| Formula | Space group | System | Method | Remark | Density of states N(E) averaged over approximately E_F ± 0.2 eV [states/eV per atom] |
|---|---|---|---|---|---|
| W-Ir-Rh compound WIrRh | P21/m, No. 11 | (010) face, 8.7 Å film | r²SCAN | - | 1.037 |
| Ba-Au-In compound BaAuIn3 | I4mm, No. 107 | (100) face, 7.1 Å film | r2SCAN+D3(BJ) | doubtful | 0.501 |